DFT results

RPBE//rev-vdW-DF2 gives dissociation of adsorbed cyclo[CH2CH2CH2CH2CH2] into cyclo[CH2CH2CH2CH2CH]* and H* on Ni(111) an energy of the transition state relative to the gas-phase reactant of 1.35 eV.
r2SCAN on r2SCAN+rVV10 geometries predicts that a surface Ni atom (bonded to 4 Si, and to O of the adsorbate; 0.1 Å above the adsorbate-free surface's top heavy atom) beside intact adsorbed CF3COOH on clean NiSi(010) surface (indexed in Pnma with b as the shortest axis) (surface coverage 0.89 nm⁻²) (remark: the thin slab distorts; the surface is metastable, as it has a lower form; at best metastable, as a reacted form is lower) has a Bader charge of Ni (ground state) of -0.36 e and a Bader charge of Ni (with the core hole, counting its charge) of 0.02 e.
RPBE//r2SCAN+rVV10 gives the reaction OH(surface) + HBr(g) → Br(surface) + H2O(g) on hydroxylated monoclinic HfO2(-111) surface bearing 2.3 terminal OH/nm² and 2.3 bridging OH/nm², after 1.5 OH/nm² were substituted by Br (1.31 nm² supercell) (remark: not checked against measurements) a mean reaction energy (from zero up to this coverage) of -0.40 eV and a mean reaction energy (from 0.8 per nm² up to this coverage) of -0.49 eV.
B3LYP-D4/C-PCM with no outer waters gives aqueous [Ni(P2O7)(H2O)4]²⁻ (octahedral, triplet, ligand bound by 2 phosphoryl O; ligand, in any protonation state: pyrophosphate) a bond length from Ni to the ligand's phosphoryl O of 2.044 Å, a shortest bond length from Ni to water of 2.117 Å and a longest bond length from Ni to water of 2.127 Å.
DFT (r2SCAN) predicts that Tc on the Si site in alpha-quartz SiO2 (lowest-energy structure taken separately for each charge) (remark: the spin is unsure; not checked against measurements) has a relaxation volume (charge 0) of 11.6 Å³.
r2SCAN ΔSCF on r2SCAN+rVV10 geometries predicts that an Al atom (bonded to 3 C, and to 2 Ru and Al of the surface) of intact adsorbed AlMe3 on clean RuAl(110) (surface coverage 1.00 nm⁻²) (remark: its lab check passed, but had no case like this; its calibration, in a metal, may not carry over) has a core-level Al 2p3/2 binding energy (from the Fermi level, calibrated to one measured line) of 72.75 eV.
DFT-PBEsol predicts that N at the Σ11 (113)[1-10] symmetric tilt grain boundary of fcc Rh (one solute per 0.84 nm² of boundary area) (remark: only its sign in r2SCAN was checked against measurements) has a Rice-Wang change in the work of separation per solute atom (negative if embrittling) (solute at its most stable site on either fracture surface) of -1.82 eV.
rev-vdW-DF2 gives a single boron atom substituted into the tungsten lattice 4.6 Å beneath the (100) face (relaxed B position: off-site) (remark: this method missed its lab check on pure metals) a substitution energy (B taken from gaseous BH3 minus 3/2 H2, W returned to solid W) of 1.91 eV.
DFT (r2SCAN) predicts that Y,Gd-codoped t-Hf0.5Zr0.5O2 (P42/nmc) with 6.25% Y and 6.25% Gd on the cation sublattice and 3.12% of O sites vacant for charge compensation (stress-free, Hf14Zr14Y2Gd2O62 SQS supercell, one configuration) (remark: the same calculation in r2SCAN+rVV10 missed its lab check; the tetragonal cell is distorted, and is tetragonal only on average; nearer to cubic than to tetragonal) has an energy relative to the polar Pca21 phase of -19.4 meV per formula unit.
rev-vdW-DF2 predicts that solid Zn(C9H16NO2)2 (C9H16NO2 has SMILES COCCCN=C(C)C=C(C)[O-]) (P2/c molecular crystal with 2 formula units in the primitive unit cell) has a density of 1.430 g/cm³, a lattice constant along the unique axis of 5.378 Å and a lowest optical phonon wavenumber at Γ of 28 cm-1.
HISS predicts that nitrogen substituting for oxygen in amorphous indium gallium zinc oxide (In:Ga:Zn = 1:4:1) (site: O, original coordination: 2 Ga (1.81, 1.91 Å) + 1 In (2.12 Å), Fermi level: CBM, reference states: ½N2 and ½O2) (remark: a learned potential made the glass; not checked against measurements, and a related check on crystals missed; one site in one model) has a formation energy (charge +1) of 6.15 eV and a formation energy (charge -1) of 3.13 eV.
LC-ωPBE-D3(BJ)/SMD//B3LYP-D4 predicts that the aqueous cleavage of the Ti-O bond of Ti(OH)3-OSi(OH)3 (a cluster model of a silicate of Ti) by H3PO4 (3 further explicit waters, etchant at 1 mol/L, a path on which the metal first binds the new group) (remark: this method missed its lab check; the metal has fewer neighbors than in many solids, so may react far more easily than its film; the metal may hold too few waters; ωB97M-V's barriers on metals are below measured ones; forms with a further bridge, which can be much lower, were left out) has a Gibbs energy barrier at 25 °C (largest rise from the reactants or any minimum reached first, even off the path) of 45.8 kJ/mol and a log10 of the Eyring rate per bond in s⁻¹ (25 °C, 1 mol/L of etchant) of 4.8.
LC-ωPBE-D3(BJ)/SMD//B3LYP-D4 with no outer waters predicts that the aqueous conversion of [Co(C3H4N2)(OH)(H2O)4]⁺ (octahedral, quartet, ligand bound by 1 ring N, protonated at ring N) to [Co(C3H4N2)(OH)(H2O)3]⁺ (trigonal bipyramidal, quartet, ligand bound by 1 ring N, protonated at ring N) (balanced by liquid water; ligand, in any protonation state: pyrazole) (remark: not checked against measurements) has a standard Gibbs energy change at 25 °C of -2.4 kJ/mol.
optB88-vdW//rev-vdW-DF2 gives an Al3Sc(210) slab in Pm-3m (outer planes as cut: AlSc/Al2/AlSc/Al2 at depths of 0.0/0.9/1.8/2.7 Å) (remark: not checked against measurements) a work function of 3.38 eV.
HISS gives Si on the N site in GaN (overall spin moment 1 μB when the defect charge is 0, 0 μB when it is -1) (remark: such values missed their lab check) a vertical emission energy if radiative (electron capture at charge 0) of 1.33 eV, a vertical photoionization energy (electron release from charge -1) of 2.54 eV, a vertical emission energy if radiative (hole capture at charge -1) of 1.52 eV and a vertical photoionization energy (hole release from charge 0) of 2.73 eV.
ωB97M(2)//PBE0-D3(BJ) gives the gas-phase reaction AlHBr2 → AlHBr + Br (remark: not checked against measurements) a reaction enthalpy at 298 K of 422.6 kJ/mol.
DFT-PBEsol predicts that Sn migration by the interstitial mechanism in HfSiO4 in I41/amd (path: the lowest for long-range travel along one line, charge +4) (remark: a rival form or path lies close; not checked against measurements) has a lowest principal value of the saddle's elastic dipole less the ground state's orientation average (positive if it expands the crystal) of -11.1 eV, a middle principal value of the saddle's elastic dipole less the ground state's orientation average (positive if it expands the crystal) of -0.2 eV and a highest principal value of the saddle's elastic dipole less the ground state's orientation average (positive if it expands the crystal) of 11.7 eV.
r2SCAN+rVV10 gives a neutral Si atom on Al's site in clean (11-20) surface of AlN (cell area 1.07 nm²) (remark: its k-points omit Γ, so the gap may be too wide; the reference has a trapped carrier, so it depends on that one's depth) a highest occupied level of the slab (with Si in the top atomic layer, relative to vacuum) of -4.21 eV, a lowest unoccupied level of the slab (with Si in the top atomic layer, relative to vacuum) of -2.24 eV, a highest occupied level of the slab (with Si in the second atomic layer, relative to vacuum) of -3.36 eV and a lowest unoccupied level of the slab (with Si in the second atomic layer, relative to vacuum) of -2.43 eV.
LAK on r2SCAN geometries predicts that an In atom (neighbours O at 2.09, 2.16, 2.17, 2.17, 2.19 and 2.59 Å; nearest metal Ga at 3.00 Å; 4.67 Å from the defect) at an O vacancy (charge +1; the missing O was bonded to 1 In, 1 Ga and 1 Zn; nearest metals Ga at 1.8 Å, In at 2.3 Å, Zn at 2.6 Å, Ga at 3.4 Å and Zn at 3.5 Å) in amorphous In-Ga-Zn oxide (In:Ga:Zn = 2:1:1) (remark: not checked against measurements; a learned potential made the glass; it may ionize in a larger cell; the isotropic part lacks core polarization; this form is never the stable one in HSE06) has an isotropic ¹¹⁵In hyperfine coupling of 64.0 MHz, a principal ¹¹⁵In hyperfine value (smallest in size) of 62.8 MHz, a principal ¹¹⁵In hyperfine value (middle in size) of 62.9 MHz and a principal ¹¹⁵In hyperfine value (largest in size) of 66.3 MHz.
CCSD(T)//PBE0-D3(BJ) gives the gas-phase reaction AlBrI2 → AlBrI + I (remark: not checked against measurements) a reaction enthalpy at 298 K of 326.7 kJ/mol.
PBE0-D3(BJ)//ωB97X-D3(BJ) gives the reaction GeH2Cl(g) → GeHCl(g) + H(g) (remark: not checked against measurements) a bond dissociation energy at 0 K of 1.91 eV.
r2SCAN+rVV10 with HSE06 band edges predicts that Er on Mo's site in 2H-MoS2 in P63/mmc (remark: the carriers may be the host's own; such peaks were too low in GaN; this method missed its lab check on levels) has an emission peak if radiative (electron capture at charge 0) of 1.30 eV.
r2SCAN + T-matrix and Boltzmann transport predicts that Cl on O's site in rutile GeO2 in P42/mnm (charge +1, no free-carrier scattering, 1e20 defects/cm³, averaged over directions) (remark: this method missed its lab check on dopants that give free carriers; the defect's scattering is probably a little low; rough, as an atom is too loosely held to be harmonic) has a lattice thermal conductivity at 300 K (with only the defect's force-constant change) of 42.0 W/(m K).
PBEsol on HSE06 geometries predicts that Fe on the In site in bixbyite In2O3 (charge 0, spin 5/2, on the In site with 6 O at a mean 2.19 Å, about C2 symmetry, nucleus: In with 6 O at 2.17 to 2.21 Å, 3.8 Å from the atom with the most spin, mean of 2 alike) has a quadrupole coupling eQVzz/h of ¹¹⁵In of 144 MHz and a net spin on the atom (in its Voronoi cell) of 0.004 electrons.
scalar-relativistic ωB97M-V gives an isolated system of one neutral bromine atom and one neutral tantalum atom (lowest electronic state found, classical scattering, repulsive part of the potential, vs. center-of-mass energy) (remark: not checked against measurements) a momentum-transfer cross section (at 100 eV) of 4.94 Å², a momentum-transfer cross section (at 300 eV) of 3.13 Å², a momentum-transfer cross section (at 1000 eV) of 1.75 Å² and a momentum-transfer cross section (at 3000 eV) of 0.975 Å².
DFT (r2SCAN) gives In2O3 (Ia-3) doped with silicon to 9.5×10²⁰ cm⁻³ (3.12% of the indium sites) (neutral impurity under periodic boundary conditions, site surrounded by 6 O, site-symmetry group -3, cell held at the undoped r2SCAN lattice, without spin-orbit coupling) (remark: not checked against measurements; another form is close in energy, and other methods may prefer it) a shift on doping of the lowest level into which the valence band edge splits of -0.280 eV, a spectral weight of the lowest level into which the valence band edge splits of 8 %, a shift on doping of the second-lowest level into which the valence band edge splits of 0.031 eV and a spectral weight of the second-lowest level into which the valence band edge splits of 81 %.
ωB97M-V/SMD//B3LYP-D4 with 12 explicit outer waters gives [BF3(H2O)] in water (tetrahedrally coordinated, S = 0 state) a total intrinsic atomic orbital charge on the outer waters of 0.25 e.
DFT-PBEsol predicts that Sc,Ta-codoped polar orthorhombic ZrO2 (Pca2₁) with 3.12% Sc and 3.12% Ta on the cation sites (mechanically free, single Zr30ScTaO64 SQS, monodomain, long axis as 1, polarization as 3, sign of P taken from the fluorite reference) (remark: not checked against measurements) has an elastic constant C44 of 81 GPa, an elastic constant C55 of 84 GPa and an elastic constant C66 of 120 GPa.
RPBE-D3//r2SCAN+rVV10 predicts that H2S on amorphous Si3N4 bearing NH2 and NH at 4.3 and 4.3 per nm², respectively (undissociated, 0.86 molecules/nm²) (remark: not checked against measurements; one small patch, and a learned potential made the glass; the surface is metastable, as it has a lower form) has an adsorption energy (negative if bound) of -0.54 eV.
r2SCAN+rVV10//rev-vdW-DF2 predicts that the reaction CoO(iPr-amd)* → Co(iPr-amd)* + O* on Co(0001) (iPr-amd: N,N'-diisopropylacetamidinate) (remark: this method puts whole depositions too far uphill) has a reaction energy (each species adsorbed separately) of 0.55 eV.
DFT (r2SCAN) predicts that an O atom (bonded to 1 In, 2 Ga and 1 Zn; 2.57 Å from the defect) at interstitial H (charge -1; as H on metal; nearest metals Zn at 1.6 Å, Zn at 1.7 Å, Ga at 2.5 Å, Ga at 2.8 Å and In at 3.5 Å) in amorphous InGaZnO4 (remark: not checked against measurements; a learned potential made the glass; usually not the lowest form at this charge; includes a lasting rearrangement of the glass; without the cell's charged background, about 0.2 eV higher per unit of positive charge; with the core hole its sign may differ) has an initial-state O 1s binding-energy shift (relative to its element's mean in the defect-free film) of 0.67 eV and an initial-state O 1s binding-energy shift (relative to the same atom without the defect) of -0.13 eV.
ωB97M-V//ωB97X-D3(BJ) predicts that the gas-phase addition MoO2(acac)2 + H2O → MoO(acac)2(OH)2 (acac: acetylacetonate) (remark: not checked against measurements) has a reaction enthalpy at 298 K of 59.4 kJ/mol, a Gibbs energy of reaction at 100 °C and 1 bar of 111.4 kJ/mol, a Gibbs energy of reaction at 200 °C and 1 bar of 125.4 kJ/mol, a Gibbs energy of reaction at 300 °C and 1 bar of 139.2 kJ/mol and a Gibbs energy of reaction at 400 °C and 1 bar of 152.8 kJ/mol.